At the SevenNet-0 (machine-learned potential) level, ordered ScIn0.5Al0.5O3 [R3] ((0001) in-plane biaxial strain of +2%) shows a volume per atom of 11.6 Å^3/atom.
According to DFT (PBEsol), GaAlAsP [Pmm2] (at 1.5 GPa) has a volume per atom of 21.1 Å^3/atom.
According to PW91, PbZrO3 [P4mm] (+2% biaxial strain in the (001) plane, other dimensions held) has a reciprocal of the direction-averaged inverse hole effective mass of 0.648 mₑ.
At the DFT (PBE) level, MnMgGe [P4/nmm] (uniaxially strained by -2.25% along [001]) shows an average lateral strain of 0.527 %.